DFT results

## reaction Ru(acac)3* → Ru(acac)2* + acac* on Ru(0001) precovered with 3.8 NH per nm², 1.59 nm² cell, acac: acetylacetonate
r²SCAN+rVV10//rev-vdW-DF2 results
remark: the same calculation in rev-vdW-DF2 missed its lab check on clean surfaces' barriers; the barrier may be too high, as the path starts above the reactants' lowest state; any barrier to entering the layer is left out; DFT didn't follow the whole path
TS energy vs. gas-phase reactant: -2.16 eV

## Ti-doped monoclinic Hf0.5Zr0.5O2 (P21/c) with 6.25% of cation sites substituted, in-plane lattice fixed to the polar phase's (111) plane at -1% biaxial strain, most stable orientation of this phase, one Hf15Zr15Ti2O64 special quasirandom structure
r²SCAN+rVV10 results
remark: not checked against measurements; the monoclinic phase is strongly distorted
mean static relative permittivity at constant strain: 23.6
static permittivity normal to the film at fixed strain, with its long axis at about 55° to the film's normal, its twofold axis at about 55° to the film's normal and the normal within its acute angle: 21.3
mean optical dielectric constant: 4.81
lowest principal static κ at fixed strain: 16.4
intermediate principal value of the clamped static dielectric tensor: 23.3
maximum principal static dielectric constant, strain-clamped: 31.1

## bare Mo(110) surface, TaCl5 adsorbed on a full inhibitor layer of (dimethylamino)trimethylsilane (bound by SiMe3(NMe2) → SiC5H14N* + ½ H2; 2.0 per nm²), less one molecule per cell,, in-plane cell area 1.54 nm²
transition-state theory on r²SCAN+rVV10 results
remark: not checked against measurements; with estimated vibrations
Arrhenius E_des for intact molecular desorption at 400 °C: 4.80 eV
log10(ν_des / s⁻¹) for desorption of the intact molecule at 400 °C: 17.6
log10 of the first-order rate constant for molecular desorption in s⁻¹ at 250 °C: -28.6
log10 of the first-order rate constant for molecular desorption in s⁻¹ at 400 °C: -18.3
log10 of the first-order rate constant for molecular desorption in s⁻¹ at 550 °C: -11.8

## MgO (space group Fm-3m), N on O's site next to interstitial H, charge 0, C3v symmetry
RPBE at r²SCAN's lattice results
H-N bond distance at the defect site: 1.018 Å
H···A distance (A = nearest acceptor faced by the defect H, here O): 2.216 Å

## an O vacancy near the interface of amorphous HfO2 on amorphous Al2O3, 5.1 Å into the amorphous Al2O3 from interface 2, at a site bonded to 3 Al
HISS results
remark: one site in one model; a metastable level in HSE06; not converged with the cell's size; the same calculation in HSE06 missed its lab check
+1/0 CTL referenced to the VBM of amorphous HfO2: 4.03 eV

## a-SiO2 with 4.1 OH/nm², etch step (*O)3Si(OH) + SF4(g) → (*O)3SiF + SF3(OH)(g) (SF4 replacing OH), Si site with initial Si–O bond lengths of 1.59, 1.61, 1.64 and 1.65 Å, cell area 1.45 nm²
transition-state theory on r²SCAN+rVV10 results
remark: this method missed its lab check on barriers; one patch of a glass that a learned potential made; one site of one small amorphous model; the surface is metastable, as it has a lower form
log10 of the rate in s⁻¹ at which a free site reacts over the barrier with the gas at 1 Torr, 25 °C: -10.0
log10 of the rate in s⁻¹ at which a free site reacts over the barrier with the gas at 1 Torr, 250 °C: -5.4
log10 of the rate in s⁻¹ at which a free site reacts over the barrier with the gas at 1 Torr, 600 °C: -2.8
log10 of the unimolecular rate constant in s⁻¹ at 25 °C, adsorbed state to transition state: -7.0
log10 of the unimolecular rate constant in s⁻¹ at 250 °C, adsorbed state to transition state: 1.2
log10 of the unimolecular rate constant in s⁻¹ at 600 °C, adsorbed state to transition state: 5.5

## amorphous Si3N4 with 4.3 NH2 and 4.3 NH per 100 Å² of surface, reaction [C4H10N]H* + RuO4 → [C4H10N]ORuO2(OH)* at a full inhibitor layer of butylamine (bound by BuNH2 → C4H11N*; 1.7 per nm²), less one molecule per cell,, 1.16 nm² supercell, gas pressure 10 Pa
transition-state theory on HSE06-D3(BJ)//r²SCAN+rVV10 results
remark: not checked against measurements; a higher saddle may lie on the way; a lower path may exist; an unconfirmed saddle; its edge-sharing tetrahedra may be unusually reactive; one patch of a glass that a learned potential made; the adsorbed precursor is ionized, so this holds only at about one per cell; the slab has a lower form; with estimated vibrations
Arrhenius activation energy E_a with the adsorbed state as initial state, T = 250 °C: 0.73 eV
common logarithm of the forward reaction rate coefficient (per second, from the adsorbed state) at 250 °C: 4.1

## the gas-phase dissociation GeMe3(NHtBu)⁺ → GeMe2(NHtBu) + CH3⁺
ωB97M-V//ωB97X-D3(BJ) results
remark: not checked against measurements
ΔE_diss(0 K): 5.52 eV

## initially bare a-InGaZnO4 with 12.0 HF adsorbed per nm², reaction HF(g) → HF(surface, split or whole), 1.16 nm² slab cell
r²SCAN+rVV10 results
remark: not checked against measurements; a rebuilt layer, which a real surface needn't reach; one patch of a glass that a learned potential made
mean energy change of the reaction on going from zero to this coverage: -1.49 eV
ΔE_r averaged over the coverage interval starting at 7.7 nm⁻² and ending at this coverage: -1.09 eV

## substitutional Fe on the Ga site at the 180° domain wall lying in the (10-10) plane of wurtzite GaN, zigzag inversion domain boundary (IDB*), charge state q = 0, one defect per 99 Å² of wall, planar wall motion
LDA on r²SCAN+rVV10 geometries results
remark: not checked against measurements
energy barrier for the DW to step through the point defect, easy direction of motion: 3.196 eV
ΔE‡ of the domain-wall step through the defect, harder direction: 3.269 eV
ΔE_barrier for the DW to pass the defect, overall, easier direction: 3.544 eV
overall activation energy for the domain wall to cross the defect, harder direction: 3.545 eV
clean-wall barrier for an equal wall area: 3.459 eV

## cubic Al (space group Fm-3m), Cu_Al-N_i pair, 108-atom host supercell
r2SCAN meta-GGA results
remark: not checked against measurements; may not be converged with the k-mesh; only an order of magnitude, with no vibrational entropy
base-10 logarithm of the mass-action constant for pair formation at 100 °C (dilute solution, concentrations per host atom): 1.4
base-10 logarithm of the mass-action constant for pair formation at 400 °C (dilute solution, concentrations per host atom): 1.3

## amorphous In-Ga oxide (In:Ga = 1:1), In atom (bonded to 6 O; 3.45 Å from the defect) at an O vacancy holding two H (charge 0; as two H on metals; the missing O was bonded to 1 In and 2 Ga; nearest metals Ga at 1.8 Å, In at 2.1 Å, Ga at 2.9 Å, Ga at 3.0 Å and Ga at 3.3 Å)
r2SCAN meta-GGA results
remark: such values missed their lab check, which had only other elements; a learned potential made the glass; includes a lasting rearrangement of the glass
indium-115 quadrupolar coupling C_Q: -257 MHz
quadrupolar asymmetry parameter η_Q: 0.38

## In-Ga-Zn oxide (amorphous, 4:1:1 metal atomic ratio), In atom (bonded to 6 O at 2.14 to 2.28 Å), no defects, quench #2
r²SCAN with semicore states results
remark: such values missed their lab check, which had only other elements; a learned potential made the glass
indium-115 quadrupolar coupling C_Q: -174 MHz

## cubic Ta (space group Im-3m), Mn substituting for Ta at the (112) coherent twin boundary, after a lateral shift from the ideal structure
r2SCAN meta-GGA results
local magnetic moment on Mn in the site adjacent to the fault plane: 3.24 Bohr magnetons
local magnetic moment on Mn in the bulk-like region away from the fault: 3.12 Bohr magnetons

## the second intermediate in the aqueous cleavage of the Y-O bond of YF2(H2O)-OY(OH)2(H2O) (a cluster model of Y2O3) by HF, 3 further explicit waters, etchant at 1 mol/L, a path on which the metal first binds the new group; at this point: with the bond whole and a new group other than water on the metal
ωB97M-V/SMD//B3LYP-D4 results
Y–O(leaving group) Wiberg bond index: 0.22
q_IAO(central Y): 1.53 e
leaving-oxygen IAO charge: -0.68 e

## gaseous CF3CN⁺, doublet, cation of: trifluoroacetonitrile
ωB97X-D3(BJ) results
ZPE: 0.572 eV
lowest vibrational frequency in the harmonic approximation: 121 1/cm
harmonic wavenumber of the highest-frequency mode: 2056 1/cm

## single Na interstitial in amorphous SiOₓ, x = 1.5, q = +1 e, Fermi level in mid-gap, arithmetic mean over the global-minimum sites of the cells
PBEsol on r²SCAN geometries results
remark: not checked against measurements; the glass is a bond-switching model
solution energy referenced to bulk Na: -0.90 eV
dissolution energy with respect to a free Na atom: -2.06 eV

## clean (0001)-oriented α-Al2O3 surface, N atom (bonded to 2 C and Si, and to Al of the surface; one of 2 alike) of intact adsorbed SiH(NMe2)3, 0.73 nm⁻² coverage
r²SCAN ΔSCF on r²SCAN+rVV10 geometries results
remark: its lab check passed, but had no case like this
N 1s core ionization energy (relative to the vacuum level of the surface with no adsorbate, calibrated using one experimental peak): 405.39 eV

## fluorinated m-ZrO2(-111) with 18.0 F/nm², ligand transfer F* + GaCl3 → Cl* + GaFCl2, which hands Cl to a top Zr atom (originally bonded to 5 F and 3 O), 1.33 nm² slab cell
HSE06-D3(BJ)//r²SCAN+rVV10 results
remark: not checked against measurements; the starting site has a lower form; the surface is metastable, as it has a lower form
adsorption energy of the unreacted molecule (negative = exothermic): -1.14 eV

## trigonal strontium aluminum hydride SrAl2H2 (space group P-3m1), geometry optimized at the r²SCAN level
r²SCAN + Boltzmann transport with a constant relaxation time results
remark: this method missed its lab check on Hall coefficients for a constant mean free path; the mean Hall coefficient's sign depends on the scattering that is assumed
initial slope dρ_H/dB of the ordinary Hall resistivity for B ∥ a at 295 K (negative if electron-like): -56.1 ×10⁻¹⁰ m³/C
ordinary weak-field Hall coefficient at 295 K with the field along the c axis (negative for electron-like carriers): 126 ×10⁻¹⁰ m³/C
ordinary Hall coefficient R_0 in the weak-field limit at 295 K, averaged over directions (negative for electron-like carriers): 4.74 ×10⁻¹⁰ m³/C

## pyridine adsorbed on θ-TaN(0001), with a full layer of NH in the places of the next N, undissociated, 1.12 molecules/nm²
vdW-DF2 results
remark: not checked against measurements; an idealized termination
adsorbate binding energy E_b (more negative = stronger binding): -0.44 eV

## gaseous ZrHCl2, name: dichlorohydridozirconium
ωB97X-D3(BJ) results
interatomic distance d(Zr-H): 1.863 Å
Zr(center)–Cl(ligand) distance: 2.335 Å
Cl–Zr–Cl angle: 126 deg
Cl–Zr–H valence angle: 117 deg

## wurtzite ZnO (space group P63mc), In on Zn's site next to a vacancy of Zn, charge 0, spin 1/2, about C1 symmetry, nucleus: O with 4 Zn at 1.96 to 1.99 Å, 3.01 Å from the atom with the most spin
HSE06 hybrid DFT results
¹⁷O principal hyperfine coupling constant (smallest in magnitude): 1.43 MHz
¹⁷O principal hyperfine coupling constant (middle by magnitude): 1.49 MHz
¹⁷O A-tensor eigenvalue of largest magnitude: -15.5 MHz
core spin-polarisation contribution to A_iso(¹⁷O): 4.71 MHz

## Ir(hfac)(CO)2 adsorbed on Ir(111), hfac: hexafluoroacetylacetonate
rev-vdW-DF2 results
remark: this method missed its lab check
adsorption energy ΔE_ads (exothermic negative): -2.85 eV
formation energy relative to Ir(s), CH4(g), H2O(g), HF(g) and H2(g): 11.32 eV